Simulation summary

Q: What does optB88-vdW//rev-vdW-DF2 give for CH3OH on the (10-15) surface of ruthenium (remark: the same calculation in rev-vdW-DF2 missed its lab check)?
A: The adsorption energy (negative if bound) is -1.04 eV and the formation energy (against CH4(g), H2O(g) and H2(g)) is 0.11 eV.

Task: estimate the rev-vdW-DF2//r2SCAN+rVV10 result for clean alpha-phase Al2O3(0001) substrate after CF adsorption (molecular adsorbate, areal density 0.73 nm⁻²) (remark: not checked against measurements; at best metastable, as a reacted form is lower in r2SCAN+rVV10).
Answer: adsorption energy (negative if bound) -1.64 eV

Task: estimate the HSE06 ΔSCF on r2SCAN+rVV10 geometries result for a Hf atom (in C12H15HfS; bonded to 10 C and S, and to O of the surface) of the adsorbed product of the step O-Hf(MeCp)2(OMe)* + H2S → O-Hf(MeCp)2(SH)* + MeOH (earlier: Hf(MeCp)2Me(OMe) binds at O-H and loses Me as CH4) on α-cristobalite SiO2(101) with 4.9 single silanols per nm² (coverage 0.61 per nm²) (remark: its lab check passed, but had no case like this; its calibration, in a metal, may not carry over; the product may have lower forms; less sure for a transition metal in a compound).
Answer: core-level Hf 4f7/2 binding energy (from the vacuum level of the adsorbate-free surface, calibrated to one measured line) 21.60 eV

Q: What does LAK on r2SCAN geometries give for an O atom (bonded to 2 In and 2 Zn; 2.93 Å from the defect) at an O vacancy holding one H (charge +1; as H on metal; the missing O was bonded to 2 In and 1 Ga; nearest metals In at 2.1 Å, In at 2.2 Å, Ga at 2.9 Å, Zn at 3.8 Å and Zn at 4.1 Å) in low-density amorphous structure of InGaZnO4 at 5.53 grams per cubic centimetre (remark: such values missed their lab check; a learned potential made the glass)?
A: The quadrupole coupling C_Q of ¹⁷O is -2.75 MHz.

Task: estimate the HSE06 ΔSCF result for an O atom (bonded to 3 Al at 1.80 to 1.87 Å; 2.7 Å from the defect's centre; 4.6 Å into the amorphous Al2O3 from the interface) at an O vacancy (charge +2; 4.4 Å into the amorphous Al2O3 from the interface) in a stack of Al2O3 on SiO2 (both amorphous) (remark: atoms' shifts narrowly missed their lab check; one small model of the interface; includes a wider rearrangement of the stack).
Answer: core-level O 1s binding-energy shift (relative to the mean line inside the amorphous Al2O3 without the defect) 1.82 eV

Q: What does r2SCAN+rVV10//rev-vdW-DF2 give for the reaction IrF* → Ir* + F* on Ir(111) precovered with 16.5 Si per nm² (1.03 nm² cell) (remark: the same calculation in rev-vdW-DF2 missed its lab check on clean surfaces' barriers; the surface itself rearranges; the layer rearranges into a lower form than its reference; the layer has a lower arrangement that the search missed; the barrier may be far too high, as the path may not begin at the reactant's lowest pose; counts from the reactant's rearranged layer; the top may be too high, as its layer is in a higher form than the reactant's; the layer is metastable)?
A: The activation barrier from the adsorbed reactant is 0.68 eV.

Task: estimate the transition-state theory on optB88-vdW//r2SCAN+rVV10 result for the reaction Ru(tmm)(CO)3 → Ru(tmm)(CO)2* + CO (Ru(tmm)(CO)3 = tricarbonyl(trimethylenemethane)ruthenium) at a full inhibitor layer of acetic acid (bound by AcOH + OH* → C2H3O2* + H2O; 3.9 per nm²), less one molecule per cell, on a-Ta2O5 with a surface OH coverage of 4.7 per nm² (at a gas pressure of 10 Pa, in a 1.27 nm² simulation cell) (remark: not checked against measurements; from a constrained structure, not a true saddle; one patch of a glass that a learned potential made; the slab has a lower form; with estimated vibrations).
Answer: log10 of the rate constant of the reaction from the adsorbed state in s⁻¹ (250 °C) -5.8

Q: What does PBE0-D4//rev-vdW-DF2 give for solid Sn(C5H10NO2)4 (C5H10NO2 has SMILES CCN(CC)C(=O)[O-]) (molecular crystal, space group C2/c, 2 formula units per primitive cell) (remark: the same calculation in rev-vdW-DF2 missed its lab check on differences between like compounds)?
A: The static sublimation energy (no vibrations) is 180.6 kJ/mol, the sublimation enthalpy at 298 K (estimated as the static energy minus 2RT) is 175.7 kJ/mol and the D4 dispersion part of the static sublimation energy is 183.3 kJ/mol.

Task: estimate the PBE0-D4//rev-vdW-DF2 result for the crystal-to-vapor transition 1/2 Sn2F4 → SnF2 (molecules joined by long bonds, space group C2/c, 4 formula units per primitive cell) (remark: the same calculation in rev-vdW-DF2 missed its lab check on differences between like compounds).
Answer: static sublimation energy (no vibrations) 174.5 kJ/mol and sublimation enthalpy at 298 K 170.5 kJ/mol

Task: estimate the HSE06 on r2SCAN geometries result for B-substituted 4H-SiC (P63mc, 6.25% of Si atoms replaced, dopant density 3.0×10²¹ cm⁻³) (neutral impurity under periodic boundary conditions, hexagonal-layer site surrounded by 4 C, site-symmetry group 3m, cell held at the undoped r2SCAN lattice, without spin-orbit coupling) (remark: not checked against measurements; another form is close in energy, and other methods may prefer it).
Answer: Fermi level below the valence band edge (undoped host with as many holes in jellium) 0.387 eV

Q: What does a collision-limit estimate on ωB97M-V//PBE0-D3(BJ) give for the gas-phase reaction Cu(nacnac)(thf) → Cu(nacnac) + THF (nacnac: N,N'-dimethyl-2,4-pentanediiminato, thf: tetrahydrofuran) (remark: not checked against measurements)?
A: The log10 of an upper bound on the high-pressure rate constant in s⁻¹ (200 °C) is 13.0.

Task: estimate the PBEsol on r2SCAN+rVV10 geometries result for a freestanding (101)-oriented tetragonal Hf0.5Zr0.5O2 (P42/nmc) thin film with a thickness of 6 cation layers (indexed on a 3.6 × 3.6 × 5.2 Å cell, Hf and Zr in alternate planes, bare, doped with 2 Gd for Hf and 1 O vacancy per 45 Å² cell, dopants in the outermost cation layer) (remark: not checked against measurements; the doped film is only metastable).
Answer: solution energy (taking up bixbyite Gd2O3 and giving off monoclinic HfO2) -0.889 eV per Gd and change on doping in the vacuum-level step (face near the dopants minus far face) -0.17 eV

Q: What does r2SCAN give for a Ga atom (bonded to 5 O; to 4 O without the defect; 2.44 Å from the defect) at an O vacancy (charge +2; the missing O was bonded to 3 Ga; nearest metals Ga at 1.7 Å, Ga at 2.1 Å, Ga at 2.2 Å, Ga at 2.4 Å and Ga at 3.2 Å) in amorphous ternary oxide containing indium and gallium in a mole ratio of 1 to 5 (remark: not checked against measurements; a learned potential made the glass; without the cell's charged background, about 0.2 eV higher per unit of positive charge; with the core hole its sign may differ)?
A: The initial-state Ga 1s binding-energy shift (relative to its element's mean in the defect-free film) is -0.48 eV and the initial-state Ga 1s binding-energy shift (relative to the same atom without the defect) is -0.23 eV.

Q: What does harmonic transition-state theory on rev-vdW-DF2 give for the reaction Cu(Cp)* → Cu* + (Cp)* on Al-terminated θ-CuAl2(001) (remark: this method missed its lab check on barriers; the saddle has no imaginary mode on a rigid slab; the surface itself rearranges)?
A: The log10 of the forward rate constant in s⁻¹ (200 °C) is 8.2, the log10 of the forward rate constant in s⁻¹ (300 °C) is 8.9 and the log10 of the forward rate constant in s⁻¹ (400 °C) is 9.4.

Q: What does ωB97M-V//ωB97X-D3(BJ) give for the reactant complex of the gas-phase abstraction Ru(PhEt)(chd) + CH3 → Ru(cyclo[C(CH2CH2)CHCHCHCHCH])(chd) + CH4 (doublet; PhEt: ethylbenzene, chd: 1,3-cyclohexadiene) (remark: not checked against measurements)?
A: The enthalpy at 298 K relative to the separated reactants is -3.5 kJ/mol.

Q: What does HISS give for an N vacancy in the near-interface region of Si3N4 on polar-face GaN (interface 2, GaN (000-1) (N face)/amorphous Si3N4, d = 5.3 Å into the Si3N4, site bonded to 3 Si atoms, Fermi level at the VBM of GaN, against N2 molecules) (remark: one site in one model; includes a wider rearrangement of the stack; not converged with the cell's size; not checked against measurements)?
A: The formation energy (charge +3) is -3.21 eV.

Q: What does r2SCAN give for Ga migration by the interstitial mechanism in anatase TiO2 (I41/amd) (path: the lowest for long-range travel, charge +3) (remark: not checked against measurements)?
A: The lowest principal value of the saddle's elastic dipole less the ground state's orientation average (positive if it expands the crystal) is -6.5 eV, the middle principal value of the saddle's elastic dipole less the ground state's orientation average (positive if it expands the crystal) is 0.7 eV and the highest principal value of the saddle's elastic dipole less the ground state's orientation average (positive if it expands the crystal) is 4.2 eV.

Task: estimate the LDA on r2SCAN+rVV10 geometries result for a free-standing (100) slab of nonpolar orthorhombic (Pbcn) HfO2 with 6 cation layers (indices for (a, b, c) = (4.9, 5.7, 5.2) Å, 1 H2O(ads) per 30 Å² on each side) (remark: not checked against measurements).
Answer: energy relative to the bulk monoclinic (P21/c) phase and free H2O at 0 K 445.2 meV per cation and energy of the crystal that it was cut from relative to the bulk monoclinic (P21/c) phase 184.9 meV per cation

Q: What does r2SCAN+rVV10 give for La/F co-substituted tetragonal HfO2 of space group P42/nmc, with La on 6.25% of cation sites and F on 3.12% of anion sites (cell and ions relaxed to zero stress, single Hf30La2O62F2 SQS cell) (remark: this method missed its lab check)?
A: The energy relative to the polar Pca21 phase is 60.5 meV per formula unit.

Task: estimate the HISS result for near-interface N vacancy in Si4O5N2/Si(001) (interface 1, depth 1.7 Å into a-Si4O5N2, 3 silicon neighbors) (remark: one site in one model; a metastable level in HSE06; a lower state of another sort isn't counted; not converged with the cell's size; the same calculation in HSE06 missed its lab check).
Answer: transition level above valence band of Si (0/-1) 0.39 eV

Q: What does PBE0-D3(BJ) on r2SCAN+rVV10 geometries give for the reaction Al-O + H2O → Al-OH + H-O of one molecule with one Al-O bond in amorphous MgAl2O4 (at one 1.78 Å bond picked as typical, with the attacked Al bonded to 4 O, and the leaving O to 3 Al at angles of 112° and 117° to the bond) (remark: the same calculation in r2SCAN+rVV10 missed its lab check on reaction energies; a learned potential made the glass; other bonds change too; the search is unsure in glasses with a metal; the attacked bond doesn't fully break)?
A: The reaction energy (from the free gas and the empty glass, negative if favourable) is 0.77 eV.

Q: What does r2SCAN+rVV10 give for magnesium- and hafnium-codoped wurtzite AlN, with 8.33% and 8.33% of cation sites occupied, respectively (single-domain (0001) epitaxial film, -2% biaxial strain, alloy modeled by one Al40Mg4Hf4N48 SQS)?
A: The clamped-ion piezoelectric constant e33 is -0.54 C/m², the internal-strain part of the piezoelectric constant e33 is 2.02 C/m² and the clamped-ion elastic constant C33 is 470 GPa.

Task: estimate the r2SCAN+rVV10 result for initially bare GaN(10-10), after adsorbing 2.0 HCl per nm² (0.99 nm² cell).
Answer: mean Bader charge (added Cl bonded to 1 Ga) -0.64 e and mean Cl-Ga bond length (added Cl bonded to 1 Ga) 2.180 Å

Q: What does optB88-vdW//rev-vdW-DF2 give for Si-terminated NiSi2(111) with an adlayer of CO (slab cell with a surface area of 1.15 nm²) (remark: not checked against measurements)?
A: The mean adsorption energy per adsorbate (negative if bound) (0.9 per nm²) is -0.26 eV, the mean adsorption energy per adsorbate (negative if bound) (3.5 per nm²) is -0.33 eV and the mean adsorption energy per adsorbate (negative if bound) (5.2 per nm²) is -0.34 eV.